Simulation summary

elementary step SiHCl3* → SiHCl2* + Cl* on tetragonal MoSi2(112) (Si termination) with PF3 pre-adsorbed at 4.0 per nm², simulation cell of 1.24 nm² in the surface plane by RPBE//rev-vdW-DF2 (remark: the layer has a lower arrangement that the search missed; the search may have missed a lower arrangement of the layer; any barrier to entering the layer is left out; only an estimate, as no saddle converged) => saddle-point energy with respect to the gaseous reactant 1.76 eV
the gas-phase dissociation TeCl(OtBu) → Te(OtBu) + Cl by B2GP-PLYP-D3(BJ)//ωB97X-D3(BJ) (remark: not checked against measurements) => BDE(0 K) 2.68 eV
aqueous [Sn(H2PO4)2(OH)2(H2O)2] complex, octahedral, singlet, ligand bound by 2 phosphoryl O, protonated at phosphoryl O ×4; ligand, in any protonation state: phosphate by ωB97M-V/SMD//B3LYP-D4 with no outer waters => E(HOMO) -11.017 eV, lowest unoccupied molecular orbital (LUMO) energy (state may be diffuse) 0.133 eV, implicit solvation energy -227.1 kJ/mol, molecular electric dipole moment 20.61 D
Si dangling bond (backed by two Si and one O) near the interface of SiO2 on Si(001) under 1.5% biaxial compression, 0.7 Å into the Si from interface 2, total charge 0, reaction: Si• + H2 → Si-H + H by r2SCAN + transition-state theory with a kT/h prefactor (remark: one path at one site in one model; the released atom ends up bonded, not free; the same calculation in HSE06 missed its lab check) => base-10 logarithm of the zero-point-corrected forward rate in s⁻¹ at 125 °C 9.8, base-10 logarithm of the zero-point-corrected forward rate in s⁻¹ at 400 °C 11.3, log10 of the ZPE-corrected reverse rate constant in s⁻¹ at 125 °C 9.5, log10 of the ZPE-corrected reverse rate constant in s⁻¹ at 400 °C 11.1
Ge DB backed by three O atoms near the Ge(111)/GeO2 interface, distance from interface 2 into the amorphous GeO2: 5.9 Å by hybrid DFT (HSE06) (remark: one site in one model; its depth differs with its charge) => total spin magnetization in charge state +1 0.00 μB, length of the shortest bond formed by the Ge atom, with O, charge state +1 1.710 Å, IAO partial charge on Ge (charge state +1) 1.68 e
the reaction SiClN(C(CH3)(NCH3))(CH3)* → Me-amd* + SiCl* on Co/Si-terminated CoSi2(110), Me-amd: N,N'-dimethylacetamidinate by harmonic transition-state theory on rev-vdW-DF2 (remark: this method missed its lab check on barriers) => lg(k_fwd/s⁻¹) at 200 °C 9.1, lg(k_fwd/s⁻¹) at 300 °C 9.8, lg(k_fwd/s⁻¹) at 400 °C 10.3, log₁₀(k_−1/s⁻¹), reverse step, per site with θ = 1 for each reacting adsorbate, T = 300 °C 4.0
(111) surface of silicon with every outermost atom terminated by a single chlorine atom, etch step (*Si)3SiCl + H2O(g) → (*Si)2SiCl(OH) + *SiH (H2O breaking the Si-Si back bond), periodic slab with a lateral area of 1.15 nm² by rev-vdW-DF2//r2SCAN+rVV10 (remark: not checked against measurements) => initial-state adsorption energy E_ad (negative for binding) -0.10 eV, product energy relative to the separated reactants 0.45 eV
C [Fd-3m], S on C's site at the Lomer edge dislocation, Burgers vector 1/2⟨110⟩, line along ⟨110⟩, glide plane (001), core structure: 5/7 ring, one defect per 10.1 Å of line by HSE06 on r2SCAN geometries (remark: the same calculation in r2SCAN missed its lab check in Si; the crystal between the cell's cores is strongly sheared) => defect–dislocation binding energy at E_F = E_V + 0.03 eV, positive for attraction 3.25 eV, defect–dislocation binding energy at E_F = E_V + 4.49 eV, positive for attraction 7.50 eV
Zr(NMe2)4 adsorbed on α-cristobalite SiO2(101) with 4.9 F per nm², molecular adsorption, coverage 0.61 nm⁻² by HSE06-D3//r2SCAN+rVV10 (remark: not checked against measurements; at best metastable, as a reacted form is lower in r2SCAN+rVV10) => adsorption energy, negative when adsorption is favourable -0.83 eV
cubic yttrium sesquioxide, Cl at the O position, charge -1, spin 1, about C1 symmetry, nucleus: Cl with 4 Y at 2.54 to 2.75 Å and 2 O at 2.90 Å, part of the defect, 2.66 Å from the atom with the most spin by hybrid DFT (HSE06) (remark: the isotropic part lacks core polarization; in a test radical the isotropic part was over 25% off the all-electron value) => Fermi contact term for ³⁵Cl 6.26 MHz, ³⁵Cl dipolar hyperfine constant T (A∥ = a_iso + 2T) 0.36 MHz
Al3Hf intermetallic [No. 139], self-supporting film (orientation (101), thickness 1.88 nm), D0₂₂ phase, N = 21 layers, Al-terminated both sides, cut at 0.90 Å above the next Al layer, 300 K, j ∥ [010] by PBEsol + non-self-consistent spin-orbit coupling on rescaled r2SCAN geometries (remark: not checked against measurements; partly reconstructed from the ideal cut) => ballistic-limit G/W 9.53 G₀/nm, area-specific ballistic conductance G_bal/A 0.393 ×10¹⁵ S/m², bulk-normalized ballistic conductance per area 0.765, conductivity relative to bulk at the same constant relaxation time 0.646
rearranged form of bare C54-TiSi2(001), after adsorbing 3.8 N per nm², removal of one surface atom as Ti(g), lateral cell area of 1.57 nm² by rev-vdW-DF2//r2SCAN+rVV10 (remark: not checked against measurements; a rebuilt layer, which a real surface needn't reach; an upper bound) => removal energy at the easiest site found, with any ligands taken from the surface 7.98 eV
zinc-blende BP [F-43m], interstitial Co, charge +1, 2 unpaired electrons, no free-carrier scattering, 1e20 defects/cm³ by r2SCAN + T-matrix and Boltzmann transport (remark: this method missed its lab check on dopants that give free carriers; leaves out scattering by the defect's spin or reorientation) => 200 K lattice thermal conductivity 282 W/m·K, 400 K lattice thermal conductivity 135 W/m·K, 600 K lattice thermal conductivity 95.6 W/m·K
ZrO2 (polar orthorhombic Pca2₁) doped with Ca on 6.25% of the cation sublattice and charge-balanced by vacancies on 3.12% of O sites, epitaxially strained to the (001) plane of the polar phase at +2% biaxial strain, in its own lowest-energy orientation, single Zr30Ca2O62 SQS by HSE06 on r2SCAN+rVV10 geometries (remark: not checked against measurements) => calculated E_gap (counting any defect levels) 5.23 eV
gallium zinc oxide (amorphous, 1 Ga per 5 Zn), Zn atom (neighbours O at 1.97 and 2.02 Å; H at 1.67 Å; nearest metal Ga at 2.70 Å; 1.67 Å from the defect) at an O vacancy with one H 2.5 Å away (charge -1; as H on metal; the missing O was bonded to 1 Ga and 3 Zn; the metals nearest to the vacant site are Ga at 1.6 Å, Zn at 1.6 Å, Zn at 1.7 Å, Zn at 2.5 Å and Ga at 3.2 Å) by r2SCAN ΔSCF (remark: not checked against measurements; a learned potential made the glass; metals trap two of the electrons, and in HSE06 such forms are almost never as stable as charge +1; without the cell's charged background, about 0.2 eV higher per unit of positive charge) => XPS chemical shift ΔE_b of the Zn 2p level relative to its mean in the defect-free film 0.45 eV
Si DB (back bonds: 2 Si, 1 O) + Cl near the HfSiO4/Si(001) interface, d = 0.7 Å into Si, interface 1: upper Si(001)/HfSiO4 by HISS (remark: one site in one model; the site was built around H, so may be tight; a lower structure may be missing; not checked against measurements) => passivation energy E_pass vs. molecular Cl2 (E_F = E_v + E_g/2 of Si, exothermic if negative) -2.73 eV, reaction energy ΔE of defect + HCl → passivated defect + 1/2 H2 (Fermi level at Si midgap, negative when exothermic) -1.71 eV